Computed values

We ran GGA-PBEsol on monoclinic K$_{2}$Ba$_{2}$GaBO$_{6}$ (Cm, monoclinic) (remark: doubtful: the cell and its end members may not have kept one structure) and found that its alloy formation enthalpy from the C2/m parent compounds KBaBO$_{3}$ and KBaGaO$_{3}$ is 31.09 meV/atom.